Relaxed structures from a DFT study of interstitial H near the interface of GeO2 on Ge(001)

They can include metastable forms and reference structures, such as a clean host or a free molecule. Learned potentials proposed many of the starting structures, and made any amorphous part.

A periodic cell (Ge248H13O126, net moment 1 μB), relaxed in HSE06:
387
Lattice="11.3532 11.3532 0 -11.3532 11.3532 0 0.4811 -0.3806 28.5721" pbc="T T T"
H 4.363 9.181 0.062
H -7.011 9.325 0.097
O -6.293 16.169 0.125
O 4.987 16.22 0.135
O 5.995 11.61 0.524
O -5.557 11.936 0.576
O -2.796 8.248 0.828
O -8.183 14.189 0.841
O 3.161 14.185 0.84
O -2.736 19.605 0.806
H -0.197 5.429 1.042
H -0.193 16.805 1.072
Ge 1.993 7.421 1.325
Ge -1.616 9.489 1.341
Ge 7.23 12.639 1.274
Ge -4.144 12.72 1.323
Ge 2.067 18.807 1.337
Ge -9.377 13.015 1.441
Ge 1.965 13.007 1.426
Ge -1.551 20.824 1.351
Ge -1.175 4.357 1.525
Ge 3.856 9.142 1.488
Ge -7.471 9.192 1.532
Ge -7.058 15.389 1.51
Ge 4.277 15.384 1.519
Ge -1.163 15.734 1.572
Ge -3.907 18.478 1.571
Ge -3.909 7.113 1.67
Ge 0.172 8.396 2.681
Ge -8.304 11.192 2.729
Ge -2.762 11.2 2.682
Ge 3.041 11.164 2.689
Ge 8.64 11.192 2.674
Ge 0.211 19.736 2.696
Ge 0.177 2.749 2.754
Ge 2.943 5.632 2.755
Ge 5.745 8.345 2.841
Ge -5.443 14.139 2.84
Ge 0.179 14.099 2.761
Ge 5.907 14.081 2.78
Ge 2.95 16.987 2.774
Ge -5.609 8.36 2.89
Ge -2.622 5.578 3.023
Ge -2.653 16.966 3.007
Ge 1.515 9.878 4.148
Ge -1.28 12.617 4.098
Ge 4.483 12.587 4.144
Ge 10.091 12.614 4.103
Ge 1.549 4.193 4.191
Ge -9.826 9.882 4.168
Ge -4.167 9.866 4.198
Ge 7.194 9.854 4.159
Ge -6.861 12.612 4.172
Ge 1.549 15.542 4.2
Ge -4.105 4.123 4.282
Ge 4.408 6.905 4.27
Ge -1.153 7.029 4.273
Ge -4.099 15.524 4.317
Ge 4.404 18.258 4.295
Ge -1.155 18.384 4.268
Ge -8.334 14.082 5.541
Ge 3.026 14.07 5.53
Ge -2.64 2.682 5.6
Ge -8.389 8.421 5.595
Ge -2.679 8.449 5.582
Ge 2.965 8.42 5.572
Ge -11.235 11.255 5.612
Ge 0.113 11.254 5.598
Ge -2.641 14.048 5.605
Ge -2.679 19.81 5.573
Ge 0.203 5.579 5.687
Ge 5.855 11.242 5.652
Ge -5.505 11.257 5.68
Ge -5.542 16.898 5.717
Ge 0.19 16.927 5.688
Ge 5.823 16.872 5.699
Ge -1.249 4.134 7.03
Ge -4.081 7.006 7.006
Ge -6.953 9.818 7.032
Ge -1.286 9.843 7.045
Ge 4.401 9.816 7.014
Ge -9.779 12.689 6.975
Ge 1.572 12.684 6.966
Ge 7.287 12.654 7.05
Ge -1.251 15.486 7.041
Ge -4.083 18.377 7.012
Ge -1.292 21.199 7.047
Ge 1.611 7.005 7.069
Ge -4.065 12.668 7.062
Ge 4.397 15.447 7.061
Ge -6.961 15.459 7.069
Ge 1.599 18.355 7.073
Ge 0.181 2.73 8.448
Ge -2.678 5.577 8.417
Ge -5.507 8.406 8.441
Ge 0.147 8.409 8.448
Ge 5.842 8.415 8.446
Ge -8.377 11.265 8.407
Ge 2.979 11.259 8.396
Ge 0.185 14.079 8.447
Ge -2.685 16.938 8.417
Ge 3.007 5.565 8.488
Ge -2.673 11.252 8.498
Ge 8.675 11.251 8.502
Ge -5.508 14.071 8.467
Ge 5.85 14.059 8.461
Ge 3.008 16.911 8.479
Ge 0.137 19.764 8.452
Ge -4.092 4.173 9.837
Ge -9.775 9.84 9.83
Ge 1.587 9.835 9.828
Ge -6.96 12.658 9.849
Ge 4.394 12.65 9.844
Ge -4.098 15.537 9.842
Ge -1.23 1.321 9.886
Ge 1.577 4.142 9.897
Ge -6.907 6.985 9.874
Ge -1.275 6.98 9.861
Ge 4.446 6.989 9.882
Ge -4.111 9.825 9.891
Ge 7.235 9.829 9.9
Ge -1.227 12.671 9.886
Ge 1.58 15.492 9.893
Ge -1.284 18.336 9.865
Ge -8.337 8.444 11.248
Ge -2.656 14.145 11.243
Ge 0.189 -0.125 11.285
Ge 3.017 2.721 11.312
Ge -2.655 2.788 11.252
Ge -5.505 5.552 11.291
Ge 0.141 5.569 11.288
Ge 5.843 5.556 11.305
Ge -2.683 8.397 11.3
Ge 3.015 8.44 11.262
Ge 8.659 8.396 11.309
Ge -5.574 11.242 11.278
Ge 0.197 11.223 11.278
Ge 5.774 11.242 11.289
Ge 3.02 14.07 11.306
Ge 0.141 16.923 11.28
Ge 1.591 7.008 12.638
Ge -4.148 12.745 12.57
Ge 7.204 12.744 12.579
Ge 1.591 18.369 12.621
Ge 1.623 1.26 12.718
Ge -1.254 4.163 12.743
Ge 4.425 4.153 12.743
Ge -4.115 6.975 12.715
Ge 7.228 6.977 12.734
Ge -1.216 9.807 12.689
Ge 10.124 9.81 12.693
Ge 1.627 12.607 12.713
Ge -1.255 15.516 12.734
Ge 4.428 15.506 12.73
Ge -6.976 9.845 12.755
Ge 4.377 9.839 12.77
Ge -2.718 11.329 13.889
Ge 8.618 11.318 13.908
Ge 0.215 2.689 14.088
Ge 2.963 5.607 14.096
Ge -5.569 8.381 14.127
Ge 0.235 8.379 14.13
Ge 0.217 14.043 14.071
Ge -5.498 14.066 14.143
Ge 5.856 14.076 14.14
Ge 2.97 16.972 14.068
Ge 0.237 19.739 14.115
Ge -2.684 5.604 14.155
Ge 5.774 8.378 14.161
Ge -2.683 16.951 14.155
Ge -8.362 11.245 14.271
Ge 2.987 11.241 14.277
Ge -4.049 9.877 15.3
Ge 7.289 9.876 15.344
Ge -1.281 12.615 15.376
Ge 10.058 12.615 15.382
Ge 1.611 4.131 15.498
Ge 1.613 15.498 15.461
Ge -1.182 18.328 15.535
Ge -4.096 4.17 15.56
Ge -1.19 6.971 15.553
Ge 4.263 7.032 15.629
Ge 4.508 12.636 15.638
Ge -4.088 15.505 15.56
Ge 4.282 18.394 15.59
Ge 1.55 9.778 15.722
Ge -6.841 12.628 15.65
Ge 1.548 21.14 15.706
Ge 9.166 8.948 16.565
Ge -2.2 8.955 16.558
Ge -0.467 10.772 16.724
Ge 10.888 10.778 16.728
Ge -2.413 2.894 16.796
Ge -2.386 14.249 16.802
Ge 3.321 3.048 16.921
Ge -0.021 5.278 16.893
Ge 5.643 5.448 16.858
Ge -5.32 11.152 16.895
Ge 5.996 11.162 16.921
Ge 3.322 14.421 16.876
Ge -0.005 16.64 16.869
Ge 5.636 16.824 16.862
Ge 2.969 19.773 17.236
O -1.259 4.1 17.329
Ge 2.939 8.41 17.293
O -1.246 15.472 17.328
O 4.49 4.257 17.508
O 4.478 15.628 17.487
H -4.419 12.006 17.787
H 6.893 12.013 17.818
O 6.458 6.375 18.141
H 0.579 5.669 18.226
O -4.964 6.422 18.16
O 8.469 8.745 18.189
O -2.951 8.816 18.165
H 0.611 17.024 18.193
O 8.437 13.508 18.326
O 2.516 13.846 18.34
O 2.518 2.474 18.39
Ge -6.645 9.741 18.375
Ge 4.687 9.737 18.406
O -0.516 11.482 18.357
O 10.835 11.481 18.367
O -2.82 13.518 18.36
O 2.12 18.784 18.508
O 2.069 7.479 18.599
O 3.882 10.995 19.342
O -7.388 11.077 19.264
O -0.688 7.527 19.355
O -0.613 18.798 19.412
O 5.595 8.724 19.545
O -4.62 15.2 19.528
O -5.844 8.732 19.597
O 6.725 15.249 19.562
Ge -5.003 7.212 19.719
Ge 6.41 7.198 19.677
Ge -2.18 8.409 19.669
Ge -2.098 19.703 19.685
O 1.134 21.054 19.672
Ge 0.94 8.013 19.834
O 1.075 9.748 19.809
Ge 8.208 14.339 19.834
Ge -3.096 14.37 19.843
Ge 1.036 19.321 19.777
Ge -0.313 10.802 19.939
Ge 11.115 10.756 19.918
Ge 2.57 14.357 20.001
Ge 2.596 2.95 20.064
O -1.741 3.934 20.202
O 3.836 4.155 20.276
O -1.783 15.425 20.284
O 3.831 15.519 20.269
O 7.993 7.418 20.442
O -3.411 7.46 20.43
O 1.079 15.177 20.358
O 1.105 3.723 20.492
O 9.754 9.81 20.51
O -1.691 9.867 20.503
Ge -5.852 15.73 20.662
Ge 5.487 15.766 20.699
O 5.654 6.11 20.844
O -5.738 6.136 20.893
Ge -7.361 11.578 20.919
O 0.217 0.663 20.989
Ge 3.853 11.611 20.959
O 0.046 12.122 20.978
O 2.759 12.957 21.003
O -8.447 12.922 21.072
O 7.949 13.223 21.144
O -3.303 13.27 21.176
Ge -0.417 3.844 21.327
O -5.741 12.068 21.337
Ge -0.371 15.311 21.302
O 5.484 12.081 21.35
O 1.448 18.87 21.408
O 1.206 7.513 21.485
O -7.819 10.228 21.908
O -0.508 5.368 22.117
O 3.282 10.416 22.07
Ge -4.774 13.278 22.12
Ge 6.495 13.264 22.115
O -5.448 14.895 22.141
O -0.39 16.86 22.084
O 5.856 14.893 22.166
O 5.202 8.351 22.404
O -0.677 2.665 22.576
O -5.65 8.4 22.583
O -0.531 14.186 22.615
H -2.6 17.401 22.639
Ge -0.033 1.051 22.67
Ge -0.116 12.495 22.672
Ge 0.297 6.738 22.773
Ge 0.675 18.059 22.754
Ge -6.907 9.484 23.186
Ge 4.216 9.519 23.234
O 10.226 11.235 23.297
O -1.334 11.459 23.302
Ge 5.742 6.948 23.381
O -1.054 7.591 23.519
O -2.968 17.595 23.508
O 3.515 14.021 23.596
O 1.392 1.037 23.668
O 3.433 2.992 23.686
O -3.65 6.394 23.725
O 1.274 12.307 23.704
O 6.895 12.86 23.741
Ge -5.201 7.183 23.779
O -4.384 12.898 23.754
O 1.957 17.443 23.755
O -0.463 18.954 23.755
H 3.706 3.882 23.938
O 4.231 6.089 23.891
H 3.98 14.798 23.921
O 1.42 6.371 24.044
O 4.771 17.463 24.007
O -8.085 8.573 24.095
O -6.295 10.81 24.141
O 3.052 8.709 24.247
O 5.046 10.7 24.212
O 7.956 10.356 24.523
Ge 2.135 2.309 24.608
Ge -2.144 6.748 24.614
Ge 2.94 7.012 24.628
Ge 6.565 11.402 24.626
Ge 2.219 13.461 24.605
Ge -1.7 18.044 24.643
Ge 3.287 18.243 24.565
O -3.409 10.4 24.672
Ge -4.786 11.474 24.664
O 6.115 7.96 24.805
O 0.958 3.556 24.896
Ge 9.547 11.03 24.897
Ge -1.813 11.111 24.949
O -1.317 5.299 25.124
O 1.263 14.824 25.077
O -5.303 8.251 25.171
O -0.917 16.612 25.236
O -0.8 9.84 25.567
O 10.384 9.739 25.704
H 9.508 12.316 25.697
H -1.837 12.335 25.839
O 2.939 12.628 25.946
O -2.57 18.848 25.924
Ge -0.144 4.329 25.983
O -2.631 7.675 26.025
O -8.536 12.913 26.028
Ge 0.139 15.588 26.139
Ge 7.08 7.804 26.222
O 6.455 11.916 26.292
O -4.961 12.044 26.303
O 3.136 18.071 26.292
O 2.952 6.782 26.358
O -9.694 10.269 26.429
Ge -4.268 8.037 26.541
O 1.743 10.03 26.651
O -1.019 3.027 26.769
O -0.824 14.332 26.892
Ge 0.207 20.796 26.925
O 6.416 6.424 27.049
Ge 0.136 9.435 26.958
O 0.55 19.088 26.955
O 0.316 7.711 27.071
Ge 2.706 11.389 27.12
Ge -8.702 11.54 27.066
O 0.808 5.092 27.241
O 6.794 9.224 27.211
O -4.948 6.624 27.289
O 1.057 16.431 27.369
Ge 1.635 6.627 27.511
O -4.477 9.472 27.507
O -7.175 10.781 27.461
Ge 5.986 10.756 27.494
Ge 1.84 18.007 27.488
O 4.242 10.713 27.577
Ge -5.44 10.952 27.563
O -3.175 15.646 27.649
O -3.263 4.342 27.69
Ge -2.011 3.22 28.206
Ge -1.934 14.559 28.245
Ge -4.372 16.74 28.331
Ge -4.418 5.425 28.447
O -0.612 9.961 28.45
O -9.557 12.027 28.505
O 1.81 12.031 28.474
O 8.61 12.999 28.517
O -0.423 21.254 28.491
O -2.693 12.997 28.569

A periodic cell (Ge248H13O126, charge -1), relaxed in HSE06:
387
Lattice="11.3532 11.3532 0 -11.3532 11.3532 0 0.4811 -0.3806 28.5721" pbc="T T T"
O -3.168 13.385 0.003
H 4.352 9.191 0.057
H -7.002 9.338 0.112
O -6.274 16.153 0.136
O 4.976 16.243 0.148
O 5.981 11.623 0.509
O -5.561 11.946 0.563
O -2.798 8.263 0.83
O -8.184 14.191 0.846
O -2.725 19.601 0.812
O 3.161 14.192 0.851
H -0.192 5.43 1.043
H -0.207 16.821 1.08
Ge 1.983 7.419 1.308
Ge -1.615 9.502 1.339
Ge 7.223 12.634 1.261
Ge -4.15 12.724 1.317
Ge -1.55 20.83 1.346
Ge -9.379 13.015 1.437
Ge 1.964 13.012 1.429
Ge 2.097 18.807 1.364
Ge -1.175 4.358 1.515
Ge 3.845 9.141 1.482
Ge -7.459 9.201 1.548
Ge -7.058 15.391 1.514
Ge 4.278 15.39 1.528
Ge -1.172 15.747 1.586
Ge -3.91 18.478 1.556
Ge -3.906 7.122 1.669
Ge 0.174 2.75 2.749
Ge 2.938 5.639 2.748
Ge 0.174 8.4 2.675
Ge -8.304 11.198 2.734
Ge -2.765 11.207 2.681
Ge 3.04 11.166 2.687
Ge 8.633 11.191 2.671
Ge 0.219 19.741 2.689
Ge 5.741 8.346 2.828
Ge -5.445 14.14 2.842
Ge 0.18 14.11 2.763
Ge 5.911 14.08 2.776
Ge 2.962 16.989 2.797
Ge -5.6 8.364 2.9
Ge -2.619 5.58 3.016
Ge -2.663 16.979 3.014
Ge 1.512 9.882 4.145
Ge -1.282 12.625 4.096
Ge 4.482 12.589 4.141
Ge 10.087 12.615 4.098
Ge 1.548 4.195 4.185
Ge -9.827 9.885 4.169
Ge -4.162 9.872 4.203
Ge 7.187 9.853 4.153
Ge -6.861 12.616 4.175
Ge 1.549 15.546 4.207
Ge -4.104 4.126 4.276
Ge 4.406 6.909 4.263
Ge -1.153 7.034 4.267
Ge -4.102 15.527 4.319
Ge 4.414 18.262 4.308
Ge -1.154 18.394 4.263
Ge -8.336 14.086 5.539
Ge 3.026 14.07 5.531
Ge -2.641 2.684 5.596
Ge -8.388 8.425 5.596
Ge 2.963 8.422 5.568
Ge -2.677 8.451 5.582
Ge 5.852 11.243 5.648
Ge -11.237 11.258 5.61
Ge 0.11 11.258 5.595
Ge -2.643 14.052 5.606
Ge -2.68 19.815 5.57
Ge 0.201 5.582 5.681
Ge -5.507 11.259 5.683
Ge -5.547 16.901 5.714
Ge 0.186 16.934 5.687
Ge 5.831 16.871 5.704
Ge -1.249 4.136 7.026
Ge -4.078 7.007 7.008
Ge -6.954 9.821 7.033
Ge -1.286 9.846 7.044
Ge 4.4 9.817 7.011
Ge 10.059 9.849 7.046
Ge -9.78 12.69 6.972
Ge 1.57 12.686 6.965
Ge 7.286 12.655 7.046
Ge -1.253 15.491 7.041
Ge -4.084 18.378 7.008
Ge 1.609 7.006 7.065
Ge -4.066 12.671 7.062
Ge 4.399 15.448 7.06
Ge -6.963 15.461 7.067
Ge 1.598 18.358 7.072
Ge 0.182 2.731 8.443
Ge -2.677 5.577 8.416
Ge -5.508 8.406 8.439
Ge 0.146 8.41 8.445
Ge 5.84 8.416 8.442
Ge -8.38 11.265 8.407
Ge 2.977 11.26 8.394
Ge 0.183 14.082 8.445
Ge -2.688 16.939 8.417
Ge 3.004 5.565 8.486
Ge -2.676 11.253 8.496
Ge 8.673 11.253 8.499
Ge -5.51 14.072 8.466
Ge 5.849 14.059 8.459
Ge 3.007 16.913 8.477
Ge 0.135 19.765 8.451
Ge -4.093 4.173 9.834
Ge -9.778 9.839 9.831
Ge 1.586 9.835 9.826
Ge -6.962 12.657 9.847
Ge 4.392 12.65 9.841
Ge -4.099 15.537 9.841
Ge -1.228 1.321 9.88
Ge 1.575 4.142 9.895
Ge -6.909 6.987 9.872
Ge -1.276 6.981 9.859
Ge 4.445 6.988 9.877
Ge -4.114 9.824 9.889
Ge 7.234 9.828 9.896
Ge -1.229 12.672 9.883
Ge 1.578 15.494 9.892
Ge -1.286 18.336 9.865
Ge -2.652 2.787 11.244
Ge -2.658 14.143 11.243
Ge 0.186 -0.127 11.284
Ge 3.013 2.718 11.309
Ge -5.507 5.552 11.287
Ge 0.138 5.569 11.283
Ge 5.84 5.556 11.302
Ge -8.341 8.441 11.251
Ge -2.686 8.396 11.299
Ge 3.014 8.438 11.257
Ge 8.656 8.396 11.308
Ge -5.578 11.239 11.276
Ge 0.194 11.223 11.275
Ge 5.772 11.239 11.284
Ge 3.017 14.069 11.303
Ge 0.139 16.923 11.28
Ge 1.587 7.008 12.632
Ge -4.149 12.739 12.566
Ge 7.21 12.739 12.566
Ge 1.588 18.367 12.627
Ge 1.621 1.255 12.719
Ge 4.42 4.15 12.737
Ge -1.255 4.162 12.738
Ge -4.119 6.975 12.714
Ge 7.224 6.978 12.731
Ge -1.217 9.804 12.686
Ge 10.122 9.809 12.693
Ge 1.623 12.606 12.71
Ge -1.255 15.514 12.734
Ge 4.424 15.508 12.724
Ge -6.98 9.843 12.756
Ge 4.375 9.835 12.764
Ge -2.72 11.323 13.887
Ge 8.612 11.312 13.908
Ge 0.21 2.686 14.084
Ge -2.684 5.603 14.15
Ge 2.956 5.605 14.084
Ge -5.576 8.377 14.129
Ge 0.235 8.381 14.128
Ge 0.215 14.039 14.075
Ge -5.503 14.059 14.133
Ge 5.863 14.076 14.116
Ge -2.685 16.95 14.15
Ge 2.964 16.964 14.074
Ge 0.234 19.741 14.121
Ge 5.769 8.375 14.159
Ge -8.368 11.24 14.278
Ge 2.981 11.234 14.267
Ge -4.05 9.87 15.298
Ge 7.283 9.872 15.346
Ge -1.285 12.608 15.377
Ge 10.052 12.614 15.377
Ge 1.61 4.127 15.488
Ge -4.1 4.167 15.548
Ge -1.188 6.968 15.549
Ge -4.095 15.498 15.542
Ge 1.613 15.487 15.474
Ge -1.187 18.327 15.534
Ge 4.253 7.024 15.617
Ge -6.841 12.626 15.649
Ge 4.52 12.632 15.598
Ge 4.27 18.393 15.596
Ge 1.548 9.773 15.727
Ge 1.54 21.14 15.723
Ge -2.203 8.946 16.559
Ge 9.162 8.946 16.568
Ge -0.473 10.766 16.731
Ge 10.873 10.783 16.736
Ge -2.421 2.893 16.789
Ge 5.644 5.446 16.836
Ge -2.4 14.243 16.79
Ge 3.319 3.048 16.916
Ge -0.021 5.27 16.888
Ge -5.322 11.143 16.892
Ge 5.978 11.162 16.909
Ge 3.344 14.396 16.855
Ge -0.011 16.638 16.871
Ge 5.632 16.819 16.851
O -1.267 4.1 17.318
Ge 2.934 8.394 17.293
O -1.26 15.472 17.3
Ge 2.956 19.766 17.258
O 4.487 4.261 17.499
O 4.475 15.623 17.474
H -4.42 11.996 17.784
H 6.875 12.019 17.801
O -4.964 6.411 18.147
O 6.495 6.418 18.054
H 0.582 5.648 18.221
O -2.953 8.795 18.164
O 8.48 8.762 18.192
H 0.597 17.027 18.196
O -2.851 13.513 18.337
O 8.421 13.514 18.317
O 2.628 13.723 18.314
O 2.488 2.459 18.362
Ge -6.643 9.729 18.374
Ge 4.673 9.738 18.398
O -0.542 11.464 18.366
O 10.773 11.494 18.369
O 2.125 18.788 18.548
O 2.058 7.446 18.581
O -0.699 7.486 19.341
O 3.86 10.97 19.346
O -7.374 11.075 19.254
O -0.613 18.801 19.398
O 5.633 8.747 19.496
O -4.637 15.208 19.492
O 6.693 15.234 19.549
Ge 6.4 7.195 19.624
O -5.844 8.714 19.59
O 1.101 21.081 19.6
Ge -5.017 7.185 19.715
Ge -2.186 8.371 19.666
Ge -2.11 19.679 19.693
Ge 0.93 7.974 19.825
O 1.06 9.707 19.76
Ge 8.184 14.339 19.829
Ge -3.119 14.378 19.823
Ge 1.019 19.352 19.797
Ge -0.318 10.764 19.94
Ge 11.075 10.757 19.915
Ge 2.553 2.92 20.045
Ge 2.574 14.272 19.966
O -1.776 3.946 20.208
O 3.801 4.104 20.247
O 1.014 14.991 20.172
O -1.782 15.404 20.225
O 3.788 15.488 20.265
O -3.424 7.426 20.424
O 7.972 7.385 20.409
O 1.055 3.683 20.465
O -1.693 9.825 20.506
O 9.74 9.787 20.523
Ge -5.889 15.739 20.613
O 5.52 6.117 20.676
Ge 5.448 15.734 20.689
O -5.775 6.11 20.874
Ge -7.373 11.577 20.91
O 0.173 0.649 21.002
Ge 3.854 11.557 20.98
O 0.069 12.061 20.99
O -8.5 12.888 21.048
O 2.771 12.917 21.02
O 7.942 13.214 21.131
O -3.331 13.272 21.149
Ge -0.355 15.265 21.216
Ge -0.448 3.829 21.331
O -5.766 12.084 21.342
O 5.49 12.067 21.308
O 1.181 7.493 21.48
O 1.396 19.031 21.466
O -7.825 10.223 21.892
O -0.169 16.828 21.878
O -0.504 5.347 22.131
O 3.284 10.371 22.08
Ge 6.487 13.237 22.104
Ge -4.795 13.31 22.104
O -5.478 14.917 22.098
O 5.84 14.867 22.153
O 5.183 8.289 22.411
O -0.721 2.649 22.577
O -5.67 8.401 22.575
O -0.506 14.179 22.563
Ge -0.064 1.039 22.686
Ge -0.107 12.49 22.667
Ge 0.622 18.085 22.733
Ge 0.277 6.736 22.785
Ge 4.228 9.445 23.246
Ge -6.914 9.501 23.181
O 10.224 11.207 23.331
O -1.339 11.471 23.303
Ge 5.793 6.842 23.395
H -3.567 17.063 23.403
O -1.114 7.583 23.477
O 3.498 14.049 23.601
O -2.684 16.721 23.649
O 1.378 1.057 23.66
O 3.423 3.027 23.694
O -3.698 6.378 23.725
O 1.267 12.312 23.722
O 6.91 12.828 23.723
O -4.402 12.931 23.739
O -0.668 18.827 23.651
O 4.14 6.051 23.845
Ge -5.241 7.181 23.774
O 1.889 17.53 23.797
H 3.636 3.955 23.879
H 3.968 14.818 23.935
O 4.716 17.482 23.997
O 1.344 6.42 24.105
O -8.09 8.62 24.117
O -6.299 10.832 24.126
O 2.984 8.717 24.235
O 5.02 10.726 24.159
O 7.935 10.306 24.518
Ge 2.121 2.334 24.596
Ge -2.182 6.747 24.593
Ge 2.935 7.013 24.61
Ge 6.551 11.367 24.602
Ge -4.796 11.509 24.649
Ge 2.204 13.481 24.608
Ge -1.791 17.84 24.624
Ge 3.251 18.289 24.575
O -3.425 10.43 24.668
O 0.933 3.573 24.884
O 5.784 7.999 24.897
Ge 9.537 10.934 24.92
Ge -1.823 11.129 24.948
O 1.219 14.841 25.049
O -1.364 5.299 25.121
O -5.331 8.254 25.164
O -0.832 9.847 25.579
O -0.741 16.874 25.615
O 10.397 9.63 25.694
O -2.771 18.85 25.659
H 9.504 12.192 25.764
H -1.843 12.353 25.838
Ge -0.169 4.346 25.966
O -2.658 7.683 26.003
O 2.915 12.681 25.975
O -8.563 12.918 26.017
Ge 6.926 7.814 26.152
Ge 0.22 15.601 26.233
O 6.451 11.896 26.27
O -4.98 12.066 26.294
O 3.151 18.127 26.307
O 2.928 6.8 26.359
O -9.719 10.27 26.432
Ge -4.289 8.048 26.528
O 1.72 10.065 26.638
O -1.034 3.036 26.757
O -0.778 14.341 26.94
Ge 0.204 20.769 26.949
Ge 0.123 9.46 26.962
O 6.384 6.419 27.06
O 0.291 7.74 27.122
Ge 2.7 11.407 27.116
Ge -8.722 11.545 27.054
O 0.585 19.08 27.124
O 0.764 5.113 27.236
O 6.792 9.212 27.232
O -4.959 6.637 27.292
O 1.25 16.348 27.448
Ge 1.616 6.64 27.492
O -4.496 9.485 27.492
Ge 5.981 10.744 27.478
O -7.19 10.793 27.457
Ge -5.454 10.968 27.547
Ge 1.9 17.986 27.538
O 4.232 10.727 27.574
O -3.17 15.645 27.641
O -3.278 4.344 27.697
Ge -2.017 3.225 28.196
Ge -1.931 14.569 28.255
Ge -4.371 16.742 28.313
Ge -4.425 5.44 28.448
O -0.624 9.994 28.457
O -9.563 12.03 28.505
O 1.807 12.032 28.485
O 8.611 13.003 28.517
O -0.466 21.287 28.484
